Simulation summary

Calculations on CaCu3GeTc3O12 (R-3) with r2SCAN+U yield a bulk modulus of 230 GPa.
With r²SCAN, we obtain for Sc3NbFe6Al2 (P3m1) a bulk modulus of 117 GPa.